{"compound": "Mg2Sn(111) [Fm-3m]/CsCl(110) [Pm-3m] stack", "method": "r²SCAN+rVV10", "interfacial work of separation [J/m^2]": 0.46, "shortest nearest-neighbor distance across the interface [Å]": 2.51, "potential step due to the interface dipole [eV]": 1.67}
{"compound": "Ni(111) [Fm-3m]/Rb2P3(111) [Fmmm]", "method": "r²SCAN+rVV10 with HSE06 band edges", "remark": "this method failed a lab check: a barrier's change between two metals on one substrate", "Schottky barrier height for electrons [eV]": 0.28, "Schottky barrier height for holes [eV]": 1.07}